DFT results

| formula | symmetry | functional | N(E) within ~0.2 eV of EF [states/eV per atom] |
|---|---|---|---|
| ZrTaSi4 | F222 | PBEsol | 0.219 |